Calculated properties

formula  space group  system  method  remark  result
trigonal gold silver fluoride (AuAgF6)  P312, #149  -  DFT-LDA  -  heat of formation -1.2 eV per atom
rhombohedral ordered PbS0.5Te0.5  R-3m, #166  -  r2SCAN meta-GGA  without LO-TO splitting  maximum zone-center phonon frequency (no LO-TO splitting) 166 cm-1
rhombohedral KLi6AsO6  R-3m, #166  -  AM05  -  hole conductivity effective mass (directional harmonic mean) 1.694 mₑ
cubic intermetallic RhNiCuIn  F-43m, #216  -  HSE06 hybrid DFT  -  density of states within about 0.2 eV of the Fermi energy 0.180 states/eV per atom; Fermi-surface average of v_F 9.316 10⁵ m/s
cubic intermetallic TiCu7  Fm-3m, #225  -  MS-B86bl  -  theoretical band-gap energy 0.0 eV
cubic intermetallic TiMo2V  F-43m, #216  -  AM05  -  heat of formation -0.1 eV per atom
monoclinic intermetallic IrAgCu2  P2/m, #10  -  PET-OMat-S (machine-learned potential)  -  heat of formation 0.2 eV per atom
ScTiSnN  P63mc  -  optB88-vdW  doubtful: it includes the strain energy of another functional's geometry  heat of formation -1.3 eV per atom
tetragonal lanthanum manganese zinc nitride (La6MnZnN2)  I4/mmm, #139  -  r2SCAN meta-GGA  -  theoretical band-gap energy 0.0 eV
Ga2BAs3  I-4m2  +1.5% biaxial strain in the (001) plane  PBEsol+D3(BJ)  -  volume per atom 19 Å³ per atom
tetragonal lanthanum iron antimonide (La3FeSb)  P4mm, #99  -  DFT-LDA  -  volume per atom 27 Å³ per atom
tetragonal intermetallic YCdCu  I4mm, #107  -  optB88-vdW  -  density of states within about 0.2 eV of the Fermi energy 0.783 states/eV per atom; Fermi-surface average of v_F 4.201 10⁵ m/s
monoclinic ordered In0.25Al0.25Ga0.5P0.75As0.25  Pm, #6  -  r2SCAN-L  -  heat of formation -0.5 eV per atom
Y2Rh2Cu  Immm  -  HSEsol  -  density of states within about 0.2 eV of the Fermi energy 0.382 states/eV per atom
tetragonal lanthanum nickel phosphide (La2Ni3P4)  P-4m2, #115  -  PET-OMat-S (machine-learned potential)  -  compression modulus 118 GPa
YZn3Al2  P6/mmm  -  BEEF-vdW  -  volume per atom 18 Å³ per atom
monoclinic HfSn2S5Se  Cm, #8  -1.5% uniaxial strain along [001]  HSE06+D3(BJ)  -  theoretical band-gap energy 1.3 eV
orthorhombic yttrium scandium indium nitride (Y2Sc2InN5)  Immm, #71  -  RS-DDH  -  theoretical band-gap energy 1.4 eV
tetragonal intermetallic HfAu2In  P4/mmm, #123  -  HSE06 hybrid DFT  -  theoretical band-gap energy 0.0 eV
orthorhombic intermetallic NbNi2  Immm, #71  -  DFT (PBEsol)  -  density of states within about 0.2 eV of the Fermi energy 0.730 states/eV per atom; Fermi-surface average of v_F 3.954 10⁵ m/s; isotropic shear modulus μ (Hill approximation) 68.18 GPa; E_Hill 185.4 GPa; direction-averaged ω_p 5.246 eV; ρ × λ (directional average) 8.239 10⁻¹⁶ Ω m²
Ag2CdGeSeTe3  Cm  -  DFT (PBEsol)  -  heat of formation -0.1 eV per atom
Rb2PbCl6  P-3m1  -  HSE06 hybrid DFT  -  theoretical E_g^dir 2.654 eV
tetragonal ordered LiIn0.5Ga0.5O2  I-4, #82  -  DFT (PBEsol)  -  frequency of the lowest Γ-point optical mode (negative values denote imaginary frequencies) 152.3 cm-1
orthorhombic intermetallic TaCuAl  Imma, #74  -  r2SCAN meta-GGA  -  electron-phonon resistivity at 300 K 23 μΩ·cm